BiNaTe2 (space group #160) | DFT (PBEsol) | second-order elastic constant C13 17.62 GPa | second-order elastic constant C33 52.13 GPa | second-order elastic constant C44 8.67 GPa | VRH Poisson's ratio 0.313 | polycrystalline longitudinal elastic wave velocity v_l 2.756 km/s | polycrystalline shear wave velocity 1.438 km/s